{"formula": "U2Os2Zn", "sg": "Immm", "xc": "r²SCAN", "calculated band gap including spin-orbit coupling [eV]": 0.00}
{"formula": "Ca1 La4 Sb5", "sg": "#71", "xc": "r2SCAN+rVV10", "calculated band gap including spin-orbit coupling [eV]": 0.00}
{"formula": "Au4 La3 Sn2", "sg": "#12", "xc": "r²SCAN", "calculated band gap including spin-orbit coupling [eV]": 0.00}
{"formula": "CrTeSe", "sg": "P3m1", "xc": "r2SCAN+rVV10", "calculated band gap including spin-orbit coupling [eV]": 0.00}
{"formula": "Y5Ni2Sb", "sg": "I4/mcm", "xc": "r²SCAN", "calculated band gap including spin-orbit coupling [eV]": 0.00}
{"formula": "Rh2 Sn3 Ti3", "sg": "#189", "xc": "r²SCAN", "calculated band gap including spin-orbit coupling [eV]": 0.00}
{"formula": "InCmS3", "sg": "#26", "xc": "r²SCAN", "calculated band gap including spin-orbit coupling [eV]": 1.79}
{"formula": "Fe1 Pt2 Rh5", "sg": "#139", "xc": "r²SCAN", "calculated band gap including spin-orbit coupling [eV]": 0.00}
{"formula": "Y4SbAs2P", "sg": "P2/m", "xc": "HSE06", "calculated band gap including spin-orbit coupling [eV]": 0.00}
{"formula": "SrCaLa2Ir", "sg": "P4/mmm", "xc": "r²SCAN", "calculated band gap including spin-orbit coupling [eV]": 0.00}
{"formula": "In1 Se6 Sn3", "sg": "#11", "xc": "r2SCAN+rVV10", "calculated band gap including spin-orbit coupling [eV]": 0.00}
{"formula": "Pt2 Sc1 Si1", "sg": "#63", "xc": "r²SCAN", "calculated band gap including spin-orbit coupling [eV]": 0.00}